compound & system & method & remark & difference in gas-referenced transition-state energy between the covered and clean surfaces (covered − clean) [eV] \\
\hline
the reaction HCOOH* → COOH* + H* on Ru(0001) precovered with 1.3 hfac per nm² & 1.59 nm² cell, hfac: hexafluoroacetylacetonate & rev-vdW-DF2 & this method missed its lab check on clean surfaces' barriers; the clean surface's cell may differ in width & -0.11 \\
cleavage of RuCl2(CO)3* into RuCl(CO)3* and Cl* on CsCl-structured RuSi(110) with Ru/Si termination and 4.1 preadsorbed I per nm² & periodic surface cell of 0.97 square nanometres & rev-vdW-DF2 & this method missed its lab check on clean surfaces' barriers; it binds differently on the clean surface & 1.94 \\
*RhF6 → *RhF5 + *F on CO*-precovered Rh(111), 7.9 CO* nm⁻² & periodic surface cell of 1.01 square nanometres & RPBE//rev-vdW-DF2 & it binds differently on the clean surface & 1.59 \\
*HCOOH → *COOH + *H on C6H6*-precovered Mo(110), 1.7 C6H6* nm⁻² & periodic surface cell of 1.75 square nanometres & RPBE//rev-vdW-DF2 & the barrier may be too high, as the path starts above the reactants' lowest state; the clean surface's cell may differ in width & 0.02 \\
reaction Cu(hfac)(vtms)* → Cu(CF3C(O)CC(CF3)O)(vtms)* + H* on Al-terminated θ-CuAl2(001) precovered with 1.6 hfac per nm² & 1.83 nm² cell, hfac: hexafluoroacetylacetonate, vtms: vinyltrimethylsilane, SiC5H12 & optB88-vdW//rev-vdW-DF2 & the same calculation in rev-vdW-DF2 missed its lab check on clean surfaces' barriers; the surface itself rearranges; the layer rearranges into a higher form than its reference, and a lower one may exist; it binds differently on the clean surface & 1.37 \\
reaction Pt(CH3)2(CO)2* → Pt(CH3)(CO)2* + CH3* on Si-terminated PtSi(011) (axes b < a < c) precovered with 17.7 Pt per nm² & periodic surface cell of 1.58 square nanometres & r2SCAN+rVV10//rev-vdW-DF2 & the same calculation in rev-vdW-DF2 missed its lab check on clean surfaces' barriers; the clean surface's value is doubtful & -0.90 \\
the reaction MoCl5* → MoCl4* + Cl* on Si-terminated tetragonal MoSi2(112) precovered with 6.5 CH3 per nm² & 1.24 nm² cell & r2SCAN+rVV10//rev-vdW-DF2 & the same calculation in rev-vdW-DF2 missed its lab check on clean surfaces' barriers; the layer has a lower arrangement that the search missed; the surface itself rearranges; may include a further rebuilding of the surface; it binds differently on the clean surface & 2.71 \\
reaction AlH(CH3)2* → Al(CH3)2* + H* on Al-terminated γ-TiAl(110) precovered with 7.3 I per nm² & periodic surface cell of 1.37 square nanometres & optB88-vdW//rev-vdW-DF2 & the same calculation in rev-vdW-DF2 missed its lab check on clean surfaces' barriers; the layer has a lower arrangement that the search missed; the surface itself rearranges; counts from the reactant's rearranged layer; the search may have missed a lower arrangement of the layer; may include a further rebuilding of the surface; the barrier may be too low, as DFT didn't follow the whole path; it binds differently on the clean surface & 0.71 \\
Co(CO)4* → Co(CO)3* + CO* on the (100) face of CoSi, Co/Si-terminated, with 6.8 Cl nm⁻² preadsorbed & periodic surface cell of 1.17 square nanometres & rev-vdW-DF2 & this method missed its lab check on clean surfaces' barriers; the surface itself rearranges; the layer rearranges into a higher form than its reference, and a lower one may exist; the clean surface's value is doubtful & 0.97 \\
elementary step HCOOH(ad) → HCOO(ad) + H(ad) on acac-modified Ir(211) (ligand density 1.6 nm⁻²) & 1.82 nm² cell, acac: acetylacetonate & optB88-vdW//rev-vdW-DF2 & the same calculation in rev-vdW-DF2 missed its lab check on clean surfaces' barriers; the layer has a lower arrangement that the search missed; counts from the reactant's rearranged layer; the top may be too high, as its layer is in a higher form than the reactant's; the search may have missed a lower arrangement of the layer; the clean surface's cell may differ in width & 0.15 \\
the reaction Si2H6* → SiH3SiH2* + H* on Ni-terminated δ-Ni2Si(100) (axes b < a < c) precovered with 13.4 Si per nm² & 1.05 nm² cell & RPBE//rev-vdW-DF2 & the surface itself rearranges; it binds differently on the clean surface & 2.90 \\
SiH3N(CH3)2* → SiH2N(CH3)2* + H* on Si-terminated IrSi(011) (b < a < c) with 19.1 Ir nm⁻² preadsorbed & periodic surface cell of 1.57 square nanometres & rev-vdW-DF2 & this method missed its lab check on clean surfaces' barriers; the saddle is mainly another motion than the bond's breaking; the clean surface's value is doubtful & -0.11 \\
Si2H6(ads) → 2 SiH3(ads) on Mo3Si(110) (Si-terminated) with a preadsorbed Br coverage of 7.4 nm⁻² & periodic surface cell of 1.35 square nanometres & rev-vdW-DF2 & this method missed its lab check on clean surfaces' barriers; the saddle has no imaginary mode on a rigid slab; the layer rearranges into a higher form than its reference, and a lower one may exist; the saddle is mainly another motion than the bond's breaking; it binds differently on the clean surface; the clean surface's value is doubtful & 4.47 \\
W(CH3)6* → W(CH2)(CH3)5* + H* on Si-terminated tetragonal WSi2(112) with 7.2 H/nm² preadsorbed & periodic surface cell of 1.24 square nanometres & RPBE//rev-vdW-DF2 & only an estimate, as no saddle converged; the clean surface's value is doubtful & -0.04 \\
decomposition of SiCl4* to SiCl3* + Cl* on the Ni/Si termination of NiSi(111) in the presence of preadsorbed nickel (7.8 atoms/nm²) & periodic surface cell of 1.16 square nanometres & RPBE//rev-vdW-DF2 & DFT didn't follow the whole path; it binds differently on the clean surface & -0.72 \\
reaction RuCp2* + H* → Ru(Cp)* + CpH* on Al-terminated RuAl(100) precovered with 16.1 H per nm² & periodic surface cell of 1.61 square nanometres & RPBE//rev-vdW-DF2 & the clean surface's value is doubtful; DFT didn't follow the whole path; it binds differently on the clean surface; the clean surface's cell may differ in width & -1.09 \\
reaction Co(acac)2* + H* → Co(acac)* + Hacac* on Si-terminated CoSi2(111) precovered with 8.1 H per nm² & 1.49 nm² cell, Hacac: acetylacetone (enol), acac: acetylacetonate & optB88-vdW//rev-vdW-DF2 & the same calculation in rev-vdW-DF2 missed its lab check on clean surfaces' barriers; the layer has a lower arrangement that the search missed; the barrier may be too high, as the path starts above the reactants' lowest state; DFT didn't follow the whole path; the clean surface's cell may differ in width; the clean surface's value is doubtful & -0.08 \\
reaction Ti(N(CH3)2)3(Cp)* → Ti(cyclo[CCHCHCHCH])(N(CH3)2)3* + H* on Si-terminated C54-TiSi2(111) precovered with 2.8 (Cp) per nm² & periodic surface cell of 1.82 square nanometres & r2SCAN+rVV10//rev-vdW-DF2 & the same calculation in rev-vdW-DF2 missed its lab check on clean surfaces' barriers; the clean surface was searched harder than the layer; it binds differently on the clean surface & 1.30 \\
RhCl3* → RhCl2* + Cl* on Al/Rh-terminated RhAl(110) with 5.9 Cl/nm² preadsorbed & periodic surface cell of 1.01 square nanometres & RPBE//rev-vdW-DF2 & the saddle has no imaginary mode on a rigid slab & 1.85 \\